With transition-state theory on r2SCAN+rVV10, we obtain for the reaction MoCl4* + H2 → MoHCl3* + HCl on a-SiO₂ (4.1 OH/nm²) bearing O-MoCl₄* from O-H* + MoCl₅ → O-MoCl₄* + HCl (in-plane cell area 1.45 nm², pressure of the gas 10 Pa) (remark: not checked against measurements; from a constrained structure, not a true saddle; one patch of a glass that a learned potential made; the precursor's own reaction is doubtful; the slab has a lower form; with estimated vibrations) a common logarithm of the net per-site reaction rate in s⁻¹ at 150 °C, competition from other reactions ignored of -7.0, a common logarithm of the net per-site reaction rate in s⁻¹ at 250 °C, competition from other reactions ignored of -4.8, a common logarithm of the net per-site reaction rate in s⁻¹ at 350 °C, competition from other reactions ignored of -3.3 and a common logarithm of the net per-site reaction rate in s⁻¹ at 450 °C, competition from other reactions ignored of -2.3.
With r2SCAN meta-GGA, we obtain for W at the Σ13 (314̄0)[0001] symmetric tilt grain boundary in hcp Ru (on a Ru site at a distance of 2.5 Å from the grain boundary plane, 1 solute atom per 0.83 nm² of boundary) (remark: this method missed its lab check) a solute segregation energy, referenced to a substitutional site in bulk Ru (negative values favour segregation) of -0.21 eV.
Calculations on a Ga atom (bonded to 3 C, and to O of the surface) of intact adsorbed GaMe3 on bare a-InGaZnO₄ (surface concentration Γ = 0.86 nm⁻²) with r2SCAN on r2SCAN+rVV10 geometries (remark: one small patch, and a learned potential made the glass; at best metastable, as a reacted form is lower) yield a Bader atomic charge q(Ga) in the electronic ground state of 1.39 e, a Bader charge on core-ionised Ga, counting the hole's positive charge of 1.67 e and a Bader electron gain ΔN of the adsorbate in response to core ionization (overestimates the transferred charge) of 0.24.
With transition-state theory on HSE06-D3(BJ)//r2SCAN+rVV10, we obtain for the reaction SiH3Cl(g) → SiH2Cl* + H* (dissociative adsorption; SiH2Cl goes to the Si rest atom and H to the Si adatom) at an adatom and the nearest rest atom (bare Si and bare Si) on clean Si(111)-2×2 with adatoms (simulation cell of area 1.54 nm²) (remark: r2SCAN+rVV10 missed its lab check on barriers) a log10 of the gas-surface reaction rate per available site (s⁻¹) at a reactant partial pressure of 1 Torr and 400 °C of 1.3, a log10 of the gas-surface reaction rate per available site (s⁻¹) at a reactant partial pressure of 1 Torr and 600 °C of 1.5, a log10 of the gas-surface reaction rate per available site (s⁻¹) at a reactant partial pressure of 1 Torr and 800 °C of 1.6, a log10 of the gas-surface reaction rate per available site (s⁻¹) at a reactant partial pressure of 1 Torr and 1000 °C of 1.8, a log10 surface reaction rate constant (s⁻¹, from the adsorbed state, 400 °C) of 7.6 and a log10 surface reaction rate constant (s⁻¹, from the adsorbed state, 600 °C) of 8.4.
Calculations on the band of the bend of CH bonded to two C (mixed with the skeletal bend at CH bonded to two C; skeletal bend at C bonded to two C and N; the 9th highest in wavenumber of 9 such; one mode per cell) at the reacting site after the step OH* + aniline → NHPh* + H2O on hydroxyl-terminated monoclinic HfO₂(1̄11) with 2.3 terminal and 2.3 bridged OH per nm² (simulation cell of 1.3 nm²) with r2SCAN+rVV10 (remark: such values missed their lab check in r2SCAN+rVV10; the product may have lower forms) yield a harmonic vibrational frequency of 729 cm^-1.
Calculations on the reaction Si-CH3 + H2 → Si-H + CH4 of one molecule with one Si-CH3 bond in amorphous organosilicate dielectric (SiCOH) containing one -CH3 group per silicon atom (simulated as Si₂₂C₂₂O₃₃H₆₆) (one typical bond, r = 1.85 Å, θ(Si–C–X) = 110°/111°/112°, nearest neighbors of attacked Si: 3 O and 1 C, of leaving C: 3 H and 1 Si) with transition-state theory on r2SCAN+rVV10 (remark: not checked against measurements; the glass is a bond-switching model; other bonds change too; no tunnelling or back reaction) yield a pre-exponential factor including the ZPE term at 25 °C (log10 of the value in s⁻¹) of 10.4, a decadic logarithm of the rate coefficient in s⁻¹ for a molecule in the site neighbouring the bond at 400 °C of -12.0, a base-10 logarithm of the per-bond reaction rate in s⁻¹ under equilibrium with the gas phase (p = 1 bar, T = 400 °C) of -16.9, a pre-exponential factor including the ZPE term at 400 °C (log10 of the value in s⁻¹) of 10.5, a decadic logarithm of the rate coefficient in s⁻¹ for a molecule in the site neighbouring the bond at 900 °C of -2.6 and a base-10 logarithm of the per-bond reaction rate in s⁻¹ under equilibrium with the gas phase (p = 1 bar, T = 900 °C) of -7.0.
With LAK on r2SCAN geometries, we obtain for an O atom (bonded to 1 Ga and 3 Zn; 2.74 Å from the defect) at interstitial H (charge -1; as a hydroxyl; nearest metals Zn at 2.3 Å, Ga at 2.4 Å, Zn at 2.7 Å, In at 2.8 Å and Ga at 2.8 Å) in amorphous In-Ga-Zn oxide (In:Ga:Zn = 3:1:2) (remark: such values missed their lab check; a learned potential made the glass; it may ionize in a larger cell; metals trap two of the electrons, and in HSE06 such forms are almost never as stable as charge +1; includes a lasting rearrangement of the glass) a ¹⁷O QCC (C_Q) of -2.05 MHz.
Calculations on Cl at the Σ3 symmetric tilt boundary with (111) boundary plane and [11̄0] tilt axis in fcc Rh (one impurity atom per 0.75 nm²) with RPBE (remark: only its sign in r2SCAN was checked against measurements) yield a Δ(2γ_int) per solute atom in the Rice-Wang model, solute at its most stable site on either fracture surface (negative = embrittling) of -4.64 eV.
Calculations on the reaction O-H* + B2H6 → O-B2H5* + H2 on amorphous Al2O3 with 7.2 OH per nm² (1.11 nm² cell) with HSE06-D3(BJ)//r2SCAN+rVV10 (remark: r2SCAN+rVV10 missed its lab check on barriers; a higher saddle may lie on the way; one patch of a glass that a learned potential made; other bonds change too; the slab has a lower form) yield an E_TS − E(separated reactants) of 0.34 eV.
With RPBE, we obtain for nitrogen at the coincidence-lattice interface between Ru(0001) and the Ta-terminated (0001) face of WC-type TaN (Γ = 1/1.01 atoms/nm², 16:13 interface supercell, twisted by 13.9°, TaN lattice strained 2.2% and 2.2%) (remark: not checked against measurements; an idealized interface, with no sites tried inside the TaN) a minimum segregation energy over all sites, relative to an interstitial site in bulk Ru (negative if bound) of -2.86 eV.
Calculations on a Cu(Ga) center in CuAu-I ordered GaInAs₂ [P4̄m2, tetragonal] (q = -2, mostly random alloy modeled by alternating In/Ga (001) layers) with r2SCAN meta-GGA (remark: such values missed their lab check, which had only other elements; one k-point can split like atoms by about 0.3 eV) yield an initial-state E_B(defective) − E_B(pristine) for In 3d, averaged over 8 atoms 4.1 Å from the defect center of -0.50 eV and an initial-state E_B(defective) − E_B(pristine) for Ga 2p, averaged over 4 atoms 4.1 Å from the defect center of -0.54 eV.
With harmonic transition-state theory on r2SCAN+rVV10//rev-vdW-DF2, we obtain for CHNH₂(ads) → CHNH(ads) + H(ads) on RhAl(110) with mixed Al/Rh termination (remark: the same calculation in rev-vdW-DF2 missed its lab check on barriers) a log10 of the forward rate coefficient in s⁻¹ at 200 °C of 6.0, a log10 of the forward rate coefficient in s⁻¹ at 300 °C of 7.3, a log10 of the forward rate coefficient in s⁻¹ at 400 °C of 8.1 and a log10 of the reverse rate constant in s⁻¹ at 300 °C, per site at unit coverages of 2.3.